DFT results

TaPt2S3Se3 (P3m1) / r²SCAN+rVV10 / density of states within about 0.2 eV of the Fermi level: 0.242 states/eV per atom
Cs3Rb5Te4 (Pm) / r²SCAN / mean electron effective mass: 0.29 m_e